Computed values

We ran r2SCAN meta-GGA on Li2Ca5Sc4O10 (R-3m) and found that its width of the clear window above the lowest plasmon is 0.00 eV, its width of the hyperbolic range of photon energy is 0.01 eV, its chroma C* is 41, its lightness L* is 42, its redness a* is 25 and its yellowness b* is 32.

We ran r2SCAN meta-GGA on Ca2InTeO6 (P21/c) and found that its width of the clear window above the lowest plasmon is 0.84 eV, its width of the hyperbolic range of photon energy is 0.37 eV, its chroma C* is 9, its lightness L* is 45, its redness a* is 1 and its yellowness b* is 9.

When ZnSc8Hf7N16 (R-3m) is calculated with r2SCAN meta-GGA, the width of the clear window above the lowest plasmon is 0.61 eV, the width of the hyperbolic range of photon energy is 0.00 eV, the chroma C* is 65, the lightness L* is 56, the redness a* is 60 and the yellowness b* is 26.

We ran r2SCAN meta-GGA on CdB4N4 (P-6m2) and found that its width of the clear window above the lowest plasmon is 0.10 eV, its width of the hyperbolic range of photon energy is 0.88 eV, its chroma C* is 16, its lightness L* is 70, its redness a* is -6 and its yellowness b* is 15.

We ran r2SCAN meta-GGA on Y3Sc4Se8 (R-3m) and found that its width of the clear window above the lowest plasmon is 0.00 eV, its width of the hyperbolic range of photon energy is 0.00 eV, its chroma C* is 29, its lightness L* is 38, its redness a* is 27 and its yellowness b* is -10.

We ran r2SCAN meta-GGA on Mg3InO4 (Pm-3m) and found that its width of the clear window above the lowest plasmon is 0.03 eV, its width of the hyperbolic range of photon energy is 0.00 eV, its chroma C* is 67, its lightness L* is 56, its redness a* is 7 and its yellowness b* is 67.

We ran r2SCAN meta-GGA on Cu2MgS3 (Cc) and found that its width of the clear window above the lowest plasmon is 0.08 eV, its width of the hyperbolic range of photon energy is 0.00 eV, its chroma C* is 53, its lightness L* is 54, its redness a* is 32 and its yellowness b* is 42.

We ran r2SCAN+rVV10 on Sr2LaO3 (I4/mmm) and found that its width of the clear window above the lowest plasmon is 0.47 eV, its width of the hyperbolic range of photon energy is 0.00 eV, its chroma C* is 51, its lightness L* is 38, its redness a* is 48 and its yellowness b* is 18.

We ran r2SCAN+rVV10 on CuMg2Se6 (P21/c) and found that its width of the clear window above the lowest plasmon is 0.00 eV, its width of the hyperbolic range of photon energy is 0.08 eV, its chroma C* is 5, its lightness L* is 60, its redness a* is -3 and its yellowness b* is 4.

We ran r2SCAN+rVV10 on Sr2Hg2Nb3O10 (I4/mmm) and found that its width of the clear window above the lowest plasmon is 0.74 eV, its width of the hyperbolic range of photon energy is 1.20 eV, its chroma C* is 6, its lightness L* is 40, its redness a* is -2 and its yellowness b* is -6.

We ran r2SCAN+rVV10 on Li17Mg5Pd7Ge7Te4 (R3m) and found that its width of the clear window above the lowest plasmon is 0.35 eV, its width of the hyperbolic range of photon energy is 0.00 eV, its chroma C* is 46, its lightness L* is 41, its redness a* is 42 and its yellowness b* is -19.

We ran r2SCAN meta-GGA on BaCa8Pd (P-31m) and found that its width of the clear window above the lowest plasmon is 0.00 eV, its width of the hyperbolic range of photon energy is 0.00 eV, its chroma C* is 12, its lightness L* is 88, its redness a* is -3 and its yellowness b* is 11.

We ran r2SCAN meta-GGA on Sc3O4 (Pm-3m) and found that its width of the clear window above the lowest plasmon is 0.33 eV, its width of the hyperbolic range of photon energy is 0.00 eV, its chroma C* is 58, its lightness L* is 37, its redness a* is 53 and its yellowness b* is 22.

We ran r2SCAN meta-GGA on Ca3ErO4 (Pm-3m) and found that its width of the clear window above the lowest plasmon is 3.25 eV, its width of the hyperbolic range of photon energy is 0.00 eV, its chroma C* is 106, its lightness L* is 73, its redness a* is 13 and its yellowness b* is 105.

When GeTeCl2 (P21/m) is calculated with r2SCAN+rVV10, the width of the clear window above the lowest plasmon is 0.00 eV, the width of the hyperbolic range of photon energy is 0.54 eV, the chroma C* is 12, the lightness L* is 64, the redness a* is -4 and the yellowness b* is 11.

We ran r2SCAN meta-GGA on K6ThB48 (Pm-3m) and found that its width of the clear window above the lowest plasmon is 0.51 eV, its width of the hyperbolic range of photon energy is 0.00 eV, its chroma C* is 27, its lightness L* is 43, its redness a* is -17 and its yellowness b* is -20.